DFT results

formula, space group, theory, Rh-site bond length averaged over the 6 nearest neighbours [Å]
rhodium platinum telluride (RhPt2Te6), C2/m, DFT-PBE, 2.673